Computed values

| Compound | Symmetry | System | Method | Remark | Result |
|---|---|---|---|---|---|
| Sr<sub>x</sub>Ag<sub>1−x</sub>O (x = 0.967) | No. 225 | random mixed crystal | r2SCAN | - | energy of mixing 5.5 meV per atom; regular-solution coefficient of the mixing energy 0.341 eV per shared site; net spin magnetic moment per atom 0.02 Bohr magnetons per atom; mass per unit volume 5.08 g/cm³; excess volume relative to Vegard's law 0.3 % |
| Li3TlTiS4 | P-43m | Pb on Tl's site, in the growth that favours it most | r2SCAN+rVV10 with HSE06 band edges | further charges may be stable | formation energy in the +1 charge state with the Fermi level at the valence band maximum -1.41 eV; formation energy in the 0 charge state with the Fermi level at the valence band maximum 1.25 eV; formation energy in the -1 charge state with the Fermi level at the valence band maximum 5.32 eV |
| monoclinic zirconium dioxide | - | nearest-neighbor Al<sub>Zr</sub>–Si<sub>Zr</sub> pair | HSE06 | the host may rearrange around Al_Zr–Si_Zr(+2); the host may rearrange around Al_Zr(+1) | E<sub>b</sub> (energy cost of separating the pair) for (Al<sub>Zr</sub>-Si<sub>Zr</sub>)<sup>2+</sup> from Al<sub>Zr</sub><sup>+</sup> + Si<sub>Zr</sub><sup>+</sup> 0.75 eV |
| Fe<sub>3</sub>Ca<sub>3</sub>N<sub>5</sub> | No. 2 | (10-1) slab, top layer Ca, then Fe, from the bulk band edges | r2SCAN | - | EA 1.6 eV |
| RuTmGe | No. 62 | (001) slab, top layer Tm, then Ge | r2SCAN | - | surface energy γ 1.7 J/m² |
| CuBiLa<sub>2</sub>S<sub>5</sub> | No. 62 | (001) slab, top layer Cu, then S, from the bulk band edges | r2SCAN | - | ionization potential 5.1 eV |
| SnSbSe<sub>3</sub> | No. 11 | (10-1) slab, top layer Se, then Sn | r2SCAN+rVV10 | - | surface energy γ 0.3 J/m² |
| GaMg<sub>2</sub>AgTe<sub>4</sub> | No. 121 | Ag<sub>Mg</sub> defect | r2SCAN+rVV10 with HSE06 band edges | - | ZPL position for electron capture by a center of charge 0 1.61 eV; relaxation energy E<sub>rel</sub> (electron capture, initial charge 0) 0.09 eV; photoluminescence peak energy for radiative recombination of a conduction-band electron with the defect in charge state 0 1.52 eV; luminescence band width at 300 K for capture of an electron by the defect with charge 0 0.16 eV |